rev-vdW-DF2 predicts that RhCl(CO)2 adsorbed on the mixed aluminum/rhodium-terminated (110) face of RhAl already covered with 4.0 C2H5 species per square nanometer (supercell area of 1.01 nm²) has an intra-adsorbate Rh–Cl bond length of 2.42 angstrom.